Computed values

According to r2SCAN+rVV10, As16S17 [No. 1] has a formation energy of -0.14 eV/atom.